Computed values

crystal & system & method & remark & net Bader charge per area of the lower Al [e/nm²] & net Bader charge per area of the upper WSi2 [e/nm²] \\
\hline
the fcc Al(111) / C11b WSi2(110) junction & listed from the bottom up, matched at 7:3 surface cells, strained by up to 2.6%, each crystal's close-packed rows turned from the last one's by 19° & r2SCAN & an idealized interface & 7.1 & -7.1 \\